Calculated properties

SrCuN in Pnma, #62 by r2SCAN meta-GGA -> formation energy -0.55 eV/atom
KWO3 in Pn-3 by r2SCAN meta-GGA -> formation energy -2.26 eV/atom
CaRhAs in Pnma, #62 by r2SCAN meta-GGA -> formation energy -0.98 eV/atom
Ba$_{3}$Ta$_{4}$O$_{12}$ in Im$\bar{3}$m, #229 by r2SCAN meta-GGA -> formation energy -3.21 eV/atom
Mg$_{10}$Cd$_{4}$SnTe$_{16}$ in Pma2, #28 by r2SCAN+rVV10 -> formation energy -0.80 eV/atom
SbO(PO$_{4}$) in P4/n, #85 by r2SCAN+rVV10 -> formation energy -1.96 eV/atom
V$_{2}$Tc in Cmmm, #65 by r2SCAN meta-GGA -> formation energy -0.36 eV/atom
zinc blende yttrium nitride by r2SCAN meta-GGA -> formation energy -1.67 eV/atom [observed: YN (fcc, Fm-3m): formation enthalpy -71.5 kcal/mol (298 K)]
SnMo2O8 in P-3m1 by r2SCAN meta-GGA -> formation energy -1.98 eV/atom
LiAgVO3(OH) in P21 by optB88-vdW -> formation energy -1.81 eV/atom
CsLi17VSb5S24 in P1 by r2SCAN+rVV10 -> formation energy -1.01 eV/atom
KNaSb$_{2}$F$_{10}$ in P1, #1 by r2SCAN+rVV10 -> formation energy -2.73 eV/atom
Ba$_{3}$Pb$_{2}$O$_{3}$ in P4/nmm, #129 by r2SCAN+rVV10 -> formation energy -2.10 eV/atom
Cd4Te2SeS in R3m by r2SCAN+rVV10 -> formation energy -0.60 eV/atom
MoCr2 in Fd-3m by r2SCAN meta-GGA -> formation energy 0.30 eV/atom
Ni$_{2}$Th$_{7}$O$_{12}$ in P$\bar{3}$m1, #164 by r2SCAN meta-GGA -> formation energy -3.59 eV/atom